- CdSnP2 chalcopyrite: B3PW91 computed smallest direct gap 1.471 eV [measured: band gap 1.17 eV (chalcopyrite, 298 K, direct)]
- Mg2Ag3Cd3 (#187): LDA (remark: doubtful: it includes the strain energy of another functional's geometry) heat of formation -0.15 eV/atom